Simulation summary

Hf2Ni2Au [P4/mbm], (100) surface, 10.4 Å film / LDA (VWN) / calculated band gap 0.00 eV
BaIrIn2 [R3m], (11-20) surface, 7.0 Å film / HSE06 hybrid DFT / calculated band gap 0.00 eV
Al12Cu3Nb8Ni [R-3m, #166] / HSE06 hybrid DFT / calculated band gap 0.00 eV
BrLiO2Po [P21/m, #11], (010) surface, t_film = 6.1 Å / HSE06 hybrid DFT / calculated band gap 4.01 eV
CdCl6V2 [C2/m, #12] / r²SCAN+rVV10 (remark: not the ground state) / calculated band gap 2.00 eV
As2CoHfY [P63mc, #186], (10-10) surface, t_film = 10.4 Å / HSE06 hybrid DFT / calculated band gap 0.00 eV
Ba2O6SeZn [Fm-3m, #225] / BEEF-vdW / calculated band gap 0.00 eV
B1 zirconium(III) nitride / HSEsol / calculated band gap 0.00 eV; vs expt.: band gap 0 eV (NaCl type, a metal, no gap)
MoSSe3W [P2/m, #10], two-dimensional structure, 1-layer / MS1 / calculated band gap 1.63 eV
O4RuTi [P21/c, #14], (001) surface, t_film = 4.9 Å / PBEsol+DMFT / calculated band gap 0.00 eV
NiPt4 [I4/m, #87], (110) surface, t_film = 4.3 Å / BEEF-vdW / calculated band gap 0.00 eV
Hf4Mn2FeCo5 [C2/m] / HSE06 hybrid DFT / calculated band gap 0.00 eV
CuF3Tl [I4/mcm, #140], (100) surface, t_film = 8.9 Å / HSE12s / calculated band gap 0.00 eV
HfPdAs [P-62m], (10-10) surface, 23.0 Å film / rev-vdW-DF2 / calculated band gap 0.00 eV
Ag2AlInSe4 [C2, #5] / WC / calculated band gap 0.58 eV
BeS2Zn [I-42d, #122], (110) surface, t_film = 5.4 Å / HSE06 hybrid DFT / calculated band gap 3.67 eV